NH4(Cl2)(HCl)Cl [Cm] by optB86b-vdW → ΔH_f -0.6 eV/atom
orthorhombic TlHCO2 [Cmcm] by r2SCAN → ΔH_f -0.9 eV/atom
tetragonal AgPd2Mg [P4/mmm] by r2SCAN → ΔH_f -0.4 eV/atom
KNa2Nb2O4 [R-3m] by PBEsol → ΔH_f -2.0 eV/atom
rhombohedral Zn12Mg [R-3] by r2SCAN → ΔH_f 0.0 eV/atom
trigonal Th2CeO6 [P-3m1] by r2SCAN+rVV10 → ΔH_f -4.1 eV/atom
hexagonal Pd2CaH2 [P6/mmm] by r2SCAN → ΔH_f -0.4 eV/atom
L10 IrMn [P4/mmm] by r2SCAN → ΔH_f -0.5 eV/atom
monoclinic YCCl [C2/m] by r2SCAN+rVV10 → ΔH_f -1.5 eV/atom
hexagonal InHf2B [P63/mmc] by r2SCAN → ΔH_f -0.5 eV/atom
cubic MgLi2Ge [F-43m] by HSE06 → ΔH_f -0.4 eV/atom
orthorhombic SnCdSr [Pnma] by r2SCAN → ΔH_f -0.6 eV/atom